[band alignment in G0W0 (on r2SCAN's bands)] Mg₁₁CdZn₁₂O₂₄ (101̄) surface (Pm) (remark: about 0.6 eV less on a face of like energy): G0W0 ionization potential = 8.22 eV, E_vac − E_CBM (G0W0, most stable face) = 3.83 eV
[band alignment in G0W0 (on r2SCAN's bands)] RaTe (radium telluride) (Fm3̄m), (100) slab: G0W0 ionization potential = 5.59 eV, E_vac − E_CBM (G0W0, most stable face) = 2.31 eV
[band alignment in G0W0 (on r2SCAN's bands)] SrMg2N2 (P-3m1), (01-11) surface: G0W0 ionization potential = 3.98 eV, E_vac − E_CBM (G0W0, most stable face) = 0.57 eV
[band alignment in G0W0 (on r2SCAN's bands)] BaSb₂(PO₄)₄ (0001) surface (R3̄): G0W0 ionization potential = 12.08 eV, E_vac − E_CBM (G0W0, most stable face) = 7.07 eV
[band alignment in G0W0 (on r2SCAN's bands)] GaGeAsO₆ (0001) surface (P312), atoms: as cut: G0W0 ionization potential = 8.20 eV, electron affinity from one-shot GW = 3.70 eV
[band alignment in G0W0 (on r2SCAN's bands)] LiTlBa2Mg4W2O8(PO4)4 (C2), (001) surface: G0W0 ionization potential = 10.37 eV, E_vac − E_CBM (G0W0, most stable face) = 6.22 eV
[band alignment in G0W0 (on r2SCAN's bands)] PbIF (P4/nmm), (100) surface, atoms: as cut, against: water: G0W0 ionization potential = 6.75 eV, electron affinity from one-shot GW = 3.32 eV, G₀W₀ band-edge margin for HER at pH 7 = 0.70 eV, hole driving force for water oxidation (G0W0, pH 7) = 1.50 eV, G0W0 limiting driving force for water splitting at pH 7 = 0.70 eV
[band alignment in G0W0 (on r2SCAN's bands)] RaZnAlSbTe2 (P2221), (100) surface: G0W0 ionization potential = 5.11 eV, E_vac − E_CBM (G0W0, most stable face) = 3.39 eV
[G0W0@r2SCAN, with the vacuum from r2SCAN] LiVMoO₆ (201) surface (P2/m) (remark: about 1.4 eV less on a face of like energy; the crystal distorts in a learned potential): G0W0 ionization potential = 9.35 eV, electron affinity from one-shot GW = 5.15 eV
[band alignment in G0W0 (on r2SCAN's bands)] LiPrO₂ (111̄) surface (P2₁/c), against: Si (remark: about 0.4 eV more on a face of like energy; 4f levels left out): G0W0 ionization potential = 5.43 eV, electron affinity from one-shot GW = -0.27 eV, G₀W₀ hole barrier Φ_h from Si at the lowest-energy surface = -0.50 eV, G₀W₀ limiting barrier height for carriers from silicon = -0.50 eV
[band alignment in G0W0 (on r2SCAN's bands)] RbPb₂I₄Br (001) surface (C2/m) (remark: about 1.5 eV more on a face of like energy): G0W0 ionization potential = 6.28 eV, electron affinity from one-shot GW = 2.85 eV, hole driving force for water oxidation (G0W0, pH 7) = 1.03 eV
[band alignment in G0W0 (on r2SCAN's bands)] AlSiTe (0001) surface (R3̄m): G0W0 ionization potential = 5.43 eV, electron affinity from one-shot GW = 3.54 eV
[band alignment in G0W0 (on r2SCAN's bands)] ZnSbO₃F (010) surface (Cm) (remark: a learned potential puts a cut that couldn't be used 0.33 J/m² lower): G0W0 ionization potential = 9.75 eV, E_vac − E_CBM (G0W0, most stable face) = 6.06 eV
[band alignment in G0W0 (on r2SCAN's bands)] Nb₂O₅ (niobia) (Pmmn), (001) slab (remark: about 1.7 eV less on a face of like energy): G0W0 ionization potential = 9.57 eV, E_vac − E_CBM (G0W0, most stable face) = 5.62 eV; vs lab value: Nb2O5 (phase not stated): ionisation energy = 7.79 eV, electron affinity = 4.25 eV
[band alignment in G0W0 (on r2SCAN's bands)] BaSrBe₄N₄ (001) surface (P4/nbm): G0W0 ionization potential = 2.38 eV, E_vac − E_CBM (G0W0, most stable face) = -0.73 eV
[band alignment in G0W0 (on r2SCAN's bands)] SnTeO₄F₂ (100) surface (P2₁/c) (remark: about 2.7 eV less on a face of like energy): G0W0 ionization potential = 11.06 eV, E_vac − E_CBM (G0W0, most stable face) = 7.77 eV